Simulation summary

Q: What does DFT-HSE06 give for orthorhombic CaBi2Ta2O9 [No. 36]?
A: The calculated energy gap is 4.19 eV.

Task: estimate the r2SCAN, with a whole hole result for rhombohedral LaFeO3.
Answer: full-core-hole (FCH) O 1s photoabsorption cross section at the lowest-energy peak 1.008 Mb, O K-edge first-peak energy with a full core hole 534.1 eV, O K-edge energy at the first inflection point (full core hole) 529.6 eV and O K-edge XANES main peak position with a full core hole 534.1 eV